At the r2SCAN+rVV10 level, Nd(OH)3·2H2O [Pnma] shows a crystal density of 3.58 g/cc and an energy above the convex hull of competing phases of 13 meV/atom. At the PBE level, InIrCe [P-62m] shows a crystal density of 11.14 g/cc, an energy above the convex hull of competing phases of -33 meV/atom, an energy of cohesion of 5.34 eV/atom and an electronic DOS g(E_F) of 1.43 per eV per atom. According to PBE, KSmTe2 [R-3m] has a crystal density of 4.94 g/cc and an energy above the convex hull of competing phases of -127 meV/atom. According to r2SCAN, PdBaSi3 [I4mm] has a crystal density of 5.46 g/cc, an energy of cohesion of 4.53 eV/atom and an electronic DOS g(E_F) of 0.35 per eV per atom. At the r2SCAN level, Mn3MoN [Pm-3m] shows a crystal density of 7.55 g/cc, an energy of cohesion of 4.13 eV/atom and an electronic DOS g(E_F) of 0.487 per eV per atom. At the PBE level, RbClO3 (rubidium chlorate) [I-43m] shows a crystal density of 2.73 g/cc, an energy above the convex hull of competing phases of 55 meV/atom and an energy of cohesion of 3.05 eV/atom. Measurements on RbClO3 (R3m) find a density of 3.19 g/cm³ (given as specific gravity). At the r2SCAN+U level, MnO2 (manganese dioxide) [I4_1/amd] shows a crystal density of 4.71 g/cc. As measured, MnO2 (polianite, P42/mnm) has a density of 5.04 g/cm³. According to r2SCAN, NbSrLiS4 [I-4] has a crystal density of 3.00 g/cc, an energy above the convex hull of competing phases of 42 meV/atom and an energy of cohesion of 4.63 eV/atom. According to r2SCAN+rVV10, Ba2RaBr6 [Immm] has a crystal density of 4.71 g/cc and an energy of cohesion of 4.19 eV/atom. According to r2SCAN, Zn9Y [P6/mmm] (without spin polarization) has a crystal density of 7.13 g/cc, an energy of cohesion of 1.86 eV/atom and an electronic DOS g(E_F) of 0.37 per eV per atom. At the r2SCAN+rVV10 level, ilmenite-type MgNaCl3 shows a crystal density of 2.29 g/cc, an energy above the convex hull of competing phases of 5 meV/atom and an energy of cohesion of 3.57 eV/atom. According to r2SCAN, PtMgF6 [R-3] has a crystal density of 5.65 g/cc, an energy above the convex hull of competing phases of -85 meV/atom and an energy of cohesion of 4.01 eV/atom. According to r2SCAN, Cu7Li2S6 [P3m1] has a crystal density of 4.67 g/cc, an energy above the convex hull of competing phases of 56 meV/atom, an energy of cohesion of 3.67 eV/atom and an electronic DOS g(E_F) of 0.48 per eV per atom. At the r2SCAN+U+rVV10 level, MnTeO3 (manganese tellurite) [Pnma] shows a crystal density of 5.93 g/cc. At the r2SCAN+rVV10 level, Ag2TlPSe4 [I-42m] shows a crystal density of 6.35 g/cc, an energy above the convex hull of competing phases of 12 meV/atom and an energy of cohesion of 3.11 eV/atom. According to PBE, Al3Hf2C3N [P6_3/mmc] has a crystal density of 7.74 g/cc, an energy above the convex hull of competing phases of 139 meV/atom, an energy of cohesion of 6.39 eV/atom and an electronic DOS g(E_F) of 0.16 per eV per atom. According to r2SCAN, AlBaSi [P-6m2] has a crystal density of 3.82 g/cc, an energy above the convex hull of competing phases of -31 meV/atom, an energy of cohesion of 3.90 eV/atom and an electronic DOS g(E_F) of 0.47 per eV per atom. According to PBE, GdEu2O2Cl3 [C2/m] has a crystal density of 5.42 g/cc, an energy above the convex hull of competing phases of 84 meV/atom and an energy of cohesion of 4.99 eV/atom. At the PBE level, Li2WO4 (lithium tungsten oxide) [Fd-3m] shows a crystal density of 5.56 g/cc, an energy above the convex hull of competing phases of 10 meV/atom and an energy of cohesion of 5.69 eV/atom. At the r2SCAN level, KFeF4 (potassium tetrafluoroferrate(III)) [Cmc2_1] shows a crystal density of 3.20 g/cc, an energy above the convex hull of competing phases of 14 meV/atom and an energy of cohesion of 4.32 eV/atom. At the r2SCAN level, Ca4SbPO [I4mm] shows a crystal density of 3.27 g/cc, an energy above the convex hull of competing phases of 5 meV/atom and an energy of cohesion of 4.32 eV/atom. According to r2SCAN+U, CrFe3O6 [C2] has a crystal density of 4.77 g/cc and an energy above the convex hull of competing phases of 91 meV/atom. At the r2SCAN+U level, Mn4Sr3O9 [P-6m2] shows a crystal density of 5.22 g/cc and an energy above the convex hull of competing phases of 99 meV/atom. At the r2SCAN level, AgDySe2 [P2_12_12_1] shows a crystal density of 7.18 g/cc and an energy above the convex hull of competing phases of 10 meV/atom. Experiment gives it a density of 7.12 g/cm³ (orthorhombic, AgErSe2 type, X-ray).